DFT results

CsCuNa4O2Se (space group P4/mmm)
functional: mBEEF
cell volume per atom: 23.6 A^3/atom